Q: What does r2SCAN+rVV10 with independent particles and HSE06's gap, at 1550 nm give for Cs₂CdGe₄ (space group #44) (gap: HSE06, wavelength: 1550, thickness: 500)?
A: The refractive index n at 1550 nm (below the direct band gap) is 2.78 and the birefringence at 1550 nm (if below the direct band gap) is 0.671.